Calculated properties

Task: estimate the HSE06 result for Y₃Pd₄As₄ in Immm, no. 71.
Answer: calculated band gap 0.0 eV

Q: What does r²SCAN give for Nb₄W₅ in I4/mmm, no. 139 (+3.6% [110] uniaxial strain, lateral dimensions fixed)?
A: The calculated band gap is 0.0 eV.

Q: What does BLYP give for Mg₃Ag₄Al in I4/mmm, no. 139?
A: The calculated band gap is 0.0 eV.

Q: What does HSE06 give for ScIn2Al2N5 in R3m (R3m order with 20% unlike pairs)?
A: The calculated band gap is 1.8 eV.